Simulation summary

[r²SCAN] amorphous InGaZnO_x (In/Ga/Zn molar ratio 4/1/1), O atom (bonded to 1 In and 2 Ga; to 2 In and 2 Ga without the defect; 3.56 Å from the defect) at an O vacancy holding two H (charge 0; as two H on metals; the missing O was bonded to 3 In and 1 Ga; nearest metals In at 2.2 Å, In at 2.2 Å, In at 2.2 Å, Ga at 2.3 Å and In at 3.1 Å) (remark: such values missed their lab check; a learned potential made the glass): ¹⁷O quadrupole coupling constant (C_Q) = 4.45 MHz, asymmetry parameter of the nuclear quadrupole interaction = 0.55
[HSE06 on r2SCAN geometries] amorphous InGaZnO4 (cooled at 270 K/ps), O atom (bonded to 2 Ga and 1 Zn; 1.95 Å from the defect) at an O vacancy holding two H (charge +2; as one H on metal and a hydroxyl; the missing O was bonded to 2 In and 1 Ga; nearest metals Ga at 1.8 Å, In at 2.4 Å, Zn at 2.9 Å, In at 3.0 Å and In at 3.7 Å) (remark: such values missed their lab check; a learned potential made the glass; the sign means little, as η is near 1): ¹⁷O quadrupole coupling constant (C_Q) = 3.34 MHz